Calculated properties

Co4Ni3 (Immm), (100) surface, 4.9 Å film by MEAM (force field) -> surface energy 2.03 J/m²
tetragonal CaIrSn<sub>3</sub>(100) surface (I4mm, #107), film 7.1 angstroms in thickness by DFT (r2SCAN) (remark: doubtful: the cells may differ in a second way, such as a distortion that only some of them made, so their differences needn't come from the stated change) -> surface energy 0.73 J/m²
monoclinic Al<sub>3</sub>AsInP<sub>3</sub>(010) surface (Cm, #8), film 6.0 angstroms in thickness by DFT (PBEsol) -> surface energy 0.91 J/m²
tetragonal AgS<sub>2</sub>Y(001) surface (P-42<sub>1</sub>m, #113), film 8.2 angstroms in thickness by SevenNet-0 (machine-learned potential) -> surface energy 0.48 J/m²
monoclinic BiSc<sub>6</sub>Se<sub>3</sub>(010) surface (P2<sub>1</sub>/m, #11), film 7.7 angstroms in thickness by optB88-vdW (remark: doubtful: it includes the strain energy of another functional's geometry) -> surface energy 1.04 J/m²
orthorhombic BiMg<sub>6</sub>Sn<sub>5</sub>(001) surface (Immm, #71), film 21.7 angstroms in thickness by DFT (PBEsol) -> surface energy 0.58 J/m²
Rb2LiRhBr6 (11-20) (P-3m1), 14.5 Å thick layer by MS1 (remark: doubtful: it includes the strain energy of another functional's geometry) -> surface energy 0.14 J/m²
monoclinic EuGa(001) surface (C2/m, #12), film 5.2 angstroms in thickness by hybrid DFT (HSE06) (remark: doubtful: it includes the strain energy of another functional's geometry) -> surface energy 0.51 J/m²
VMo6 (R-3m), (0001) surface, 18.8 Å film by DFT (PBEsol) -> surface energy 3.36 J/m²
hexagonal Br<sub>2</sub>HK(11-20) surface (P6<sub>3</sub>/mmc, #194), film 12.8 angstroms in thickness by vdW-DF-cx (remark: doubtful: it includes the strain energy of another functional's geometry) -> surface energy 0.17 J/m²
orthorhombic SbSe<sub>4</sub>Sn<sub>2</sub>(100) surface (Fdd2, #43), film 6.9 angstroms in thickness by hybrid DFT (HSE06) (remark: doubtful: it includes the strain energy of another functional's geometry) -> surface energy 0.19 J/m²
trigonal AgAl<sub>2</sub>Au<sub>2</sub>Sr(10-10) surface (P-3m1, #164), film 11.5 angstroms in thickness by hybrid DFT (HSE06) (remark: doubtful: it includes the strain energy of another functional's geometry) -> surface energy 1.25 J/m²
monoclinic AsIn<sub>4</sub>NP<sub>2</sub>(010) surface (Cm, #8), film 10.1 angstroms in thickness by r2SCAN+rVV10 -> surface energy 0.72 J/m²
CoNi2Te2 (Ibam), (010) surface, 10.4 Å film by DFT (r2SCAN) -> surface energy 0.36 J/m²
orthorhombic CaFHO(100) surface (Pmn2<sub>1</sub>, #31), film 7.0 angstroms in thickness by DFT-LDA (remark: doubtful: it includes the strain energy of another functional's geometry) -> surface energy 0.98 J/m²
Zr2V3Ir (P63/mmc), (10-10) surface, 13.3 Å film by DFT (r2SCAN) -> surface energy 2.47 J/m²
monoclinic AlGePSr<sub>2</sub>(010) surface (P2<sub>1</sub>/m, #11), film 4.2 angstroms in thickness by PET-OMAD-S (machine-learned potential) -> surface energy 0.55 J/m²
MnRh2Sb (I4/mmm), (100) surface, 4.1 Å film by DFT (PBEsol) -> surface energy 1.71 J/m²
rhombohedral In<sub>2</sub>O<sub>5</sub>Zn<sub>2</sub>(11-20) surface (R3m, #160), film 5.2 angstroms in thickness by DFT (PBEsol) -> surface energy 0.98 J/m²
orthorhombic Cd<sub>5</sub>STe<sub>4</sub>(100) surface (Imm2, #44), film 4.5 angstroms in thickness by hybrid DFT (HSE06) -> surface energy 0.19 J/m²
tetragonal HfRh<sub>2</sub>Y<sub>2</sub>(100) surface (P4/mbm, #127), film 13.9 angstroms in thickness by DFT-LDA (remark: doubtful: it includes the strain energy of another functional's geometry) -> surface energy 1.98 J/m²
tetragonal Rh<sub>3</sub>ScY<sub>2</sub>(101) surface (P4/mmm, #123), film 9.4 angstroms in thickness by WC (remark: doubtful: it includes the strain energy of another functional's geometry) -> surface energy 1.96 J/m²
tetragonal Ge<sub>2</sub>Ni<sub>7</sub>Si(100) surface (I4/mmm, #139), film 7.2 angstroms in thickness by HISS (remark: doubtful: it includes the strain energy of another functional's geometry) -> surface energy 1.68 J/m²
tetragonal AgAuCl<sub>6</sub>Fr<sub>2</sub>(100) surface (I4/mmm, #139), film 7.2 angstroms in thickness by HISS (remark: doubtful: it includes the strain energy of another functional's geometry) -> surface energy 0.10 J/m²